First-principles data

Crystal; Space group; Case; Theory; Remark; Result
bare TiN(100); -; reaction phenol → C6H5O* + H* (by C-H scission, on the surface's metal atoms), 1.16 nm² cell; rev-vdW-DF2//r2SCAN+rVV10; r2SCAN+rVV10 missed its lab check on barriers; "activation barrier (from the adsorbed state) 1.56 eV; transition-state energy (relative to the separated reactants) 0.63 eV"
non-crystalline In-Zn oxide of metal composition In:Zn = 1:3; -; "O atom (neighbours In at 2.10 Å (which has 5 O), Zn at 2.14 Å (4 O), In at 2.16 Å (5 O), In at 2.20 Å (6 O); 2.87 Å from the defect) at an O vacancy holding one H (charge +1; as H on metal; the missing O was bonded to 2 In and 2 Zn; nearest metals In at 2.1 Å, Zn at 2.2 Å, In at 2.5 Å, Zn at 2.7 Å and Zn at 2.7 Å)"; LAK on r2SCAN geometries; "such values missed their lab check; a learned potential made the glass"; "quadrupole coupling C_Q of ¹⁷O 3.02 MHz; field-gradient asymmetry η 0.62"
step c-[CH(O)CHCH2CH2CHCH](ad) → chd(ad) + O(ad) on the (111) facet of Ir; -; chd: 1,3-cyclohexadiene; rev-vdW-DF2; not checked against measurements; reaction energy (each species adsorbed separately) -0.55 eV
Ir(CH2CHCH2)* dissociation to Ir* + CH2CHCH2* over Al/Ir-terminated IrAl(110); -; -; harmonic transition-state theory on r2SCAN+rVV10//rev-vdW-DF2; "the same calculation in rev-vdW-DF2 missed its lab check on barriers; DFT didn't follow the whole path"; "log10 of the forward rate constant in s⁻¹ (200 °C) -3.5; log10 of the forward rate constant in s⁻¹ (300 °C) -0.7; log10 of the forward rate constant in s⁻¹ (400 °C) 1.3; log10 of the backward rate constant in s⁻¹ (300 °C, per site at unit coverages) 5.1"
Br in place of one Al atom 2.1 Å below the Al/Co-terminated CoAl(110) surface; -; -; RPBE on rescaled rev-vdW-DF2 geometries; the same calculation in rev-vdW-DF2 missed its lab check on pure metals; "substitution energy (Br taken from gaseous HBr minus ½ H2, Al returned to solid Al) 5.20 eV; segregation energy (from the like site 4.1 Å deep, negative if this site is favored) -0.72 eV"
a-HfO2 slab with 6.7 surface OH per nm²; -; (3-aminopropyl)triethoxysilane adsorbed, 1.19 nm² cell; transition-state theory on ωB97M-V//r2SCAN+rVV10; "not checked against measurements; one patch of a glass that a learned potential made"; "Arrhenius activation energy of molecular desorption (250 °C) 2.05 eV; log10 of the rate constant of molecular desorption in s⁻¹ (150 °C) -3.3; log10 of the rate constant of molecular desorption in s⁻¹ (250 °C) 1.4; log10 of the rate constant of molecular desorption in s⁻¹ (350 °C) 4.6; log10 of the rate constant of molecular desorption in s⁻¹ (450 °C) 6.8"
hydroxylated monoclinic ZrO2 (-111) facet with 4.5 μ-OH groups per nm²; -; adsorbed product of the step OH* + CF3COOH → O2CCF3* + H2O, coverage 0.75 per nm²; r2SCAN on r2SCAN+rVV10 geometries; the product may have lower forms; shift of the vacuum level by the adsorbate (relative to the adsorbate-free surface) 0.41 eV
TaSi2; P6_222, No. 180; Mo substituting for Ta (Mo(Ta)); RPBE on r2SCAN geometries; not checked against measurements; solution energy (against bulk Mo and bulk Ta) 0.17 eV